Calculated properties

Compound & Symmetry & System & Method & Remark & Result \\
\hline
monoclinic CdZn$_{5}$S$_{4}$Te$_{2}$ & Cm & - & PET-MAD-S 1.6 (machine-learned potential) & - & isotropic shear modulus μ (Hill approximation) 26.55 GPa; modulus of elasticity (Hill average) 69.52 GPa; ν$_{H}$ 0.309; longitudinal sound speed in the polycrystalline material 4.442 km s⁻¹; polycrystalline shear wave velocity 2.333 km s⁻¹; Debye temperature (elastic) 271.8 K \\
trigonal Cd$_{2}$Zn$_{4}$S$_{3}$Se$_{3}$ & P3m1 & - & HSE06 & without LO-TO splitting & highest phonon wavenumber at q = 0 (without LO–TO splitting) 324 1/cm \\
orthorhombic TaIr$_{5}$ & Cmmm & - & r2SCAN & - & maximum first-shell bond length around tantalum 2.765 Å \\
monoclinic LaBiO$_{4}$ & C2/c & - & r2SCAN & doubtful & hole effective mass (harmonic mean over directions) 2.343 m_e \\
tetragonal Ba$_{3}$In$_{2}$O$_{6}$ & I4/mmm & +1.5% shear strain between [110] and [001] & PBEsol & without LO-TO splitting & highest phonon wavenumber at q = 0 (without LO–TO splitting) 561 1/cm \\
monoclinic HfSnS$_{4}$ & C2/m & - & rVV10 & - & formation energy from the elements -1.0 eV per atom \\
tetragonal Pt$_{4}$Pd$_{6}$LiNi & I4/mmm & - & r2SCAN+rVV10 & - & net magnetic moment μ 0.3 μB per atom \\
orthorhombic W$_{2}$Nb & Cmcm & +2.4% biaxial strain in the (100) plane & r2SCAN & without LO-TO splitting & highest phonon wavenumber at q = 0 (without LO–TO splitting) 241 1/cm \\